First-principles data

Q: What does DFT-r2SCAN give for La2NiGeN in P2_1/m?
A: The colour CIELAB (L*) is 69, the colour CIELAB (a*) is -1, the colour CIELAB (b*) is 3 and the colour CIELAB (C*) is 3.

Q: What does DFT-r2SCAN give for LiNdGe2 in Pnma?
A: The colour CIELAB (L*) is 73, the colour CIELAB (a*) is 1, the colour CIELAB (b*) is -1 and the colour CIELAB (C*) is 1.

Task: estimate the DFT-r2SCAN result for Ni3Cu3Al2 in Pmmm.
Answer: colour CIELAB (L*) 80, colour CIELAB (a*) 3, colour CIELAB (b*) 3 and colour CIELAB (C*) 5

Task: estimate the DFT-r2SCAN result for Sc11Cu4Al9 in Cmmm.
Answer: colour CIELAB (L*) 80, colour CIELAB (a*) 0.00, colour CIELAB (b*) 1 and colour CIELAB (C*) 1

Q: What does DFT-r2SCAN give for Ti2CrNiRh2Al2 in P-4m2?
A: The colour CIELAB (L*) is 76, the colour CIELAB (a*) is 2, the colour CIELAB (b*) is 3 and the colour CIELAB (C*) is 3.

Q: What does DFT-r2SCAN give for Mn2FeB2 in P4/mbm?
A: The colour CIELAB (L*) is 81, the colour CIELAB (a*) is 0.00, the colour CIELAB (b*) is 10 and the colour CIELAB (C*) is 10.

Task: estimate the DFT-r2SCAN result for ZnZr4N2S in P-6m2.
Answer: colour CIELAB (L*) 78, colour CIELAB (a*) 0.00, colour CIELAB (b*) 5 and colour CIELAB (C*) 5

Q: What does DFT-r2SCAN give for ScHfCuGa in F-43m?
A: The colour CIELAB (L*) is 75, the colour CIELAB (a*) is 3, the colour CIELAB (b*) is 3 and the colour CIELAB (C*) is 4.

Q: What does DFT-r2SCAN give for CaAu2Ga in P6_3/mmc?
A: The colour CIELAB (L*) is 85, the colour CIELAB (a*) is -2, the colour CIELAB (b*) is 20 and the colour CIELAB (C*) is 20.

Task: estimate the DFT-r2SCAN result for Pd3Si in C2/m.
Answer: colour CIELAB (L*) 82, colour CIELAB (a*) 0.00, colour CIELAB (b*) 5 and colour CIELAB (C*) 5

Task: estimate the DFT-r2SCAN result for Tm2Ni3B6 in Cmmm.
Answer: colour CIELAB (L*) 78, colour CIELAB (a*) 4, colour CIELAB (b*) 5 and colour CIELAB (C*) 6

Task: estimate the DFT-r2SCAN result for Nb4RhC2 in Cmcm.
Answer: colour CIELAB (L*) 78, colour CIELAB (a*) 2, colour CIELAB (b*) 4 and colour CIELAB (C*) 5

Q: What does DFT-r2SCAN give for NbPdPt2 in Pmmn?
A: The colour CIELAB (L*) is 80, the colour CIELAB (a*) is -1, the colour CIELAB (b*) is 0.00 and the colour CIELAB (C*) is 1.

Q: What does DFT-r2SCAN give for Ag5Zn2Al in Pbam?
A: The colour CIELAB (L*) is 88, the colour CIELAB (a*) is 0.00, the colour CIELAB (b*) is 1 and the colour CIELAB (C*) is 1.

Task: estimate the r2SCAN+rVV10 result for Ag2InBi2 in P2_1/m.
Answer: colour CIELAB (L*) 89, colour CIELAB (a*) 0.00, colour CIELAB (b*) 0.00 and colour CIELAB (C*) 0.00

Q: What does DFT-r2SCAN give for Ba2SbO4 in I4/mmm?
A: The colour CIELAB (L*) is 31, the colour CIELAB (a*) is 0.00, the colour CIELAB (b*) is -11 and the colour CIELAB (C*) is 11.